First-principles data

monoclinic HfO<sub>2</sub> in P2<sub>1</sub>/c, Fe atom occupying a Hf lattice site, charge -1, spin 5/2, about C1 symmetry
functional: PBEsol on HSE06 geometries
total spin population on the Fe atoms: 4.05 electrons
total spin population on the Hf atoms: 0.06 electrons
total spin population on the O atoms: 0.88 electrons

alpha-quartz SiO<sub>2</sub>, P atom occupying an O lattice site, charge +1, spin 1, about C1 symmetry, nucleus: O with 2 Si at 1.59 to 1.64 Å, 3.09 Å from the atom with the most spin
functional: DD-PBE0 on HSE06 geometries
remark: the ground state is unsure
isotropic ¹⁷O hyperfine constant A<sub>iso</sub>: -10.1 MHz
¹⁷O dipolar hyperfine coupling T (A∥ = a<sub>iso</sub> + 2T): -3.30 MHz
oxygen-17 quadrupole coupling constant (QCC): -5.35 MHz
∫(ρ↑ − ρ↓) dV over the atom's Voronoi cell: 0.042 electrons

N_O in low-density a-InGaZnO<sub>4</sub> (4.75 g/cm³), at an O site originally bonded to Ga at 1.86 Å, Ga at 1.89 Å, In at 2.23 Å
functional: HISS
remark: a learned potential made the glass; not checked against measurements, and a related check on crystals missed; one site in one model
reaction energy ΔE for V_O (charge 0) + ½N<sub>2</sub> → filled site (charge -1) with E<sub>F</sub> at the conduction band minimum (negative if favourable): -0.92 eV
reaction energy ΔE for V_O (charge +2) + ½N<sub>2</sub> → filled site (charge -1) with E<sub>F</sub> at the conduction band minimum (negative if favourable): -1.83 eV